{"compound": "PbTiOF4", "space_group": "Pbcm, #57", "method": "r²SCAN+rVV10", "occupation n_6s per Pb atom": 1.9, "barycentre of the filled part of the Pb 6s band referenced to the valence band edge E_v [eV]": -4.00, "occupation n_6p per Pb atom": 0.6, "barycentre of the filled part of the Pb 6p band referenced to the valence band edge E_v [eV]": -3.14, "occupation n_3d per Ti atom": 1.8, "barycentre of the filled part of the Ti 3d band referenced to the valence band edge E_v [eV]": -3.06}
{"compound": "KRuP", "space_group": "P4/nmm, #129", "system": "99Ru Mössbauer spectroscopy", "method": "r²SCAN+rVV10", "isomeric shift of ruthenium referred to Ru metal [mm/s]": -0.37, "Ru quadrupole coupling constant [mm/s]": 0.54, "Ru-site V_zz [×10²¹ V/m²]": 6.93, "(V_xx − V_yy)/V_zz at the Ru site": 0.00}
{"compound": "LuGa3", "space_group": "Pm-3m, #221", "method": "r2SCAN", "DOS at the Fermi level [per eV per atom]": 0.41}
{"compound": "Sc3RuRh2Al3", "space_group": "P-62m, #189", "method": "r2SCAN", "CIE 1976 lightness": 76, "a* value": -8, "b*": 0.00, "chroma in the CIE L*a*b* colour space": 8}
{"compound": "YZn4", "space_group": "I4/mmm", "method": "r2SCAN", "unscreened free-carrier plasma energy ħω_p [eV]": 4.65, "minimum Drude plasma frequency over polarization directions [eV]": 4.20, "energy of the lowest plasmon mode [eV]": 13.12, "−ε_1/ε_2 at 633 nm": 0.34, "solar-weighted absorptance of an optically thick sample [%]": 34, "T_lum (film thickness 10 nm) [%]": 17}
{"compound": "Ta6Nb5W", "space_group": "Immm, #71", "method": "r2SCAN", "ε_2 at 3 eV excluding the intraband (Drude) term": 18, "ε_2 at 5 eV excluding the intraband (Drude) term": 22}
{"compound": "GdFe5P3", "space_group": "Pnma, #62", "method": "r2SCAN", "average Bader charge of Gd [e]": 1.53, "average Bader charge of Fe [e]": 0.42, "average Bader charge of P [e]": -1.22}
{"compound": "C11H19ClNNbOSi", "space_group": "P-1, #2", "method": "r²SCAN+rVV10", "DOS effective mass m_d* of the conduction band [m₀]": 14, "effective density of states for electrons at T = 300 K [cm⁻³]": 1.3e+21, "E_CB2 − E_CB1 [eV]": 0.00, "effective mass of holes [m₀]": 8.3, "DOS effective mass m*_DOS (holes) [m₀]": 8.4, "effective density of states in the valence band at 300 K [cm⁻³]": 6.1e+20}